Simulation summary

Within HSE06, the (110) surface of MnGaSi [I4/mmm] (film thickness 8.3 Å) (remark: doubtful) is found to have a workfunction of 4.38 eV.
The (110) surface of CrMn2Ni [P4/mmm] (6.1 Å film) was studied in r2SCAN (remark: doubtful: it includes the strain energy of another functional's geometry), where its surface energy γ equals 1.79 J m⁻².
Mg$_{5}$Pb$_{3}$S$_{4}$Se$_{2}$Te$_{2}$ [I4mm] was studied in r2SCAN, where its E$_{form}$ equals -0.96 eV/atom.
Within MS1, a P atom occupying a Ge lattice site (PGe) in tetragonal germanium dioxide (1-in-16 replacement) (remark: doubtful: it includes the strain energy of another functional's geometry) is found to have a substitution energy of 1.47 eV.
Within PBEsol, a Sn atom occupying an Al lattice site (SnAl) (14-fold site) in Ti$_{2}$Co$_{4}$Al$_{3}$ [P$\bar{3}$m1] (1-in-12 replacement) is found to have a cell length a of 4.100 Å, a length of lattice vector c of 7.743 Å, an avg. dopant–NN distance (14 neighbors) of 2.793 Å and a change in average atomic volume of 1.674 %.
Within HISS, an In atom occupying a Pd lattice site (InPd) (6-fold site) in La$_{6}$Pd$_{13}$Zn$_{4}$ [Im$\bar{3}$m] (1-in-26 replacement) is found to have a DOS near E$_{F}$ (about ±0.4 eV) of 0.287 states/eV per atom.
Within r2SCAN+rVV10, the (111) surface of Ca$_{2}$Rh$_{6}$B [Fm$\bar{3}$m] (film thickness 9.3 Å) is found to have a DOS near E$_{F}$ (about ±0.2 eV) of 0.663 states/eV per atom.
Within PET-OMat-S (machine-learned potential), ordered Zr$_{2.5}$Ti$_{0.5}$Pd$_{5}$ [I4mm] is found to have an E$_{form}$ of -0.73 eV/atom.
Within r2SCAN, a neutral Al vacancy (VAl) in ordered In$_{0.75}$Al$_{0.25}$As$_{0.5}$Sb$_{0.5}$ [Pmm2] (vs. pure elements, 32 atoms/cell) is found to have a formation enthalpy of 3.10 eV.
Within LDA, Ga3AlSeTe5 [Cm] (remark: doubtful: it includes the strain energy of another functional's geometry) is found to have an E$_{form}$ of -0.34 eV/atom.
Within v2-sregTM, the (010) surface of V5Ni [Cmmm] (18.1 Å film) is found to have a workfunction of 4.85 eV.
A neutral O vacancy (VO) (next to 2 Mg and 4 Zn) in ordered Mg$_{0.375}$Cd$_{0.375}$Zn$_{0.25}$O [Amm2] (vs. pure elements, 32 atoms/cell) was studied in HSE06 (remark: doubtful: it includes the strain energy of another functional's geometry), where its formation enthalpy equals 4.95 eV.
A neutral Y vacancy in YNi4Sb2 [P42/mnm] (28-atom cell, from the pure elements) was studied in PBEsol, where its formation enthalpy equals 2.72 eV.
Within r2SCAN+rVV10, a Mn atom occupying a Sb lattice site (MnSb) in SnSb$_{2}$Te$_{4}$ [R$\bar{3}$m] (1-in-8 replacement) (remark: doubtful: the moment doesn't fit the electron count, so bands are partly filled on this k-mesh) is found to have a net spin magnetization integrated over the cell of 4.667 μ_B and a maximum site-projected spin moment of 4.513 μ_B.
MgHfPt$_{2}$SbAs [Fdd2] was studied in PET-OMAD-S (machine-learned potential), where its transverse elastic wave velocity in the polycrystal equals 1.930 km/s and its Debye temperature from elastic constants equals 237.8 K.
Substitutional Re on the S site in hexagonal GaS (on 1 of 16 sublattice sites) was studied in LDA, where its net spin magnetization integrated over the cell equals 3 μ_B and its maximum site-projected spin moment equals 2.223 μ_B.
A Pb atom occupying an In lattice site (PbIn) in TiCu$_{9}$In$_{2}$ [R$\bar{3}$m] (1-in-8 replacement) was studied in r2SCAN, where its cell length a equals 4.876 Å, its length of lattice vector c equals 24.24 Å, its avg. dopant–NN distance (16 neighbors) equals 3.021 Å and its change in average atomic volume equals 0.770 %.
Neutral interstitial Ni (Ni$_{\mathrm{i}}$) in Ni$_{2}$AuSn$_{4}$ [R$\bar{3}$m] (28 atoms/cell) was studied in HSE06, where its DOS near E$_{F}$ (about ±0.4 eV) equals 0.281 states/eV per atom.
The (100) surface of Cu$_{5}$In [Cmmm] (film thickness 5.7 Å) was studied in vdW-DF-C09, where its DOS near E$_{F}$ (about ±0.2 eV) equals 0.323 states/eV per atom.
Within HSE06, the (001) surface of K$_{2}$Ag$_{2}$GeS$_{4}$ [Fddd] (film thickness 10.4 Å) is found to have a surface energy γ of 0.18 J m⁻².
Neutral interstitial Se (Se$_{\mathrm{i}}$) in Y$_{8}$C$_{3}$Se$_{4}$O [R$\bar{3}$m] (vs. pure elements, 32 atoms/cell) was studied in HSE06 (remark: doubtful: it includes the strain energy of another functional's geometry), where its formation enthalpy equals 0.05 eV.
The (100) surface of AlSnS$_{2}$ [I4/mcm] (film thickness 3.9 Å) was studied in r2SCAN, where its workfunction equals 5.05 eV.
A neutral P vacancy (VP) (site 5 of 5) in In$_{6}$P$_{5}$As [Pm] (vs. pure elements, 24 atoms/cell) was studied in HSE06 (remark: doubtful: it includes the strain energy of another functional's geometry), where its formation enthalpy equals 2.82 eV.
The (101) surface of Sc$_{4}$AgZn [P4/mmm] (film thickness 9.4 Å) was studied in v2-sregTM, where its workfunction equals 3.21 eV.